First-principles data

[PW91] AlGaInN3 (P3m1, trigonal), neutral vacancy on the indium sublattice (VIn) (site 2 of 2), 36-site supercell, all Δμ = 0 relative to the elemental phases (remark: doubtful: it includes the strain energy of another functional's geometry): formation energy = 5.18 eV
[r2SCAN+SOC] VMoN2 (P-6m2), Sn substituting for Mo, 1 in 8 (remark: doubtful: it includes the strain energy of another functional's geometry): substitution energy = 4.80 eV
[r2SCAN+rVV10] HfTiCrN3(010) slab (Imm2, orthorhombic), 8.6 Å thick layer (remark: doubtful: it includes the strain energy of another functional's geometry): surface energy = 1.59 J/m²
[r2SCAN] ordered Cd0.75Zn0.25Se (Pc, monoclinic): average bond length from Zn to its 4 closest atoms = 2.478 angstrom